First-principles data

hafnium silicate (HfSiO4) [#141], Si-on-Hf antisite defect complexed with interstitial H, charge -1, C1 symmetry, atom: the defect's H, with 1 Si as neighbours by r²SCAN → on-site force constant (stiffest axis, with all other atoms held) 26.7 eV/Å², on-site force constant (middle axis, with all other atoms held) 2.96 eV/Å², on-site force constant (softest axis, with all other atoms held) 2.70 eV/Å², harmonic zero-point energy with H less that with D 79 meV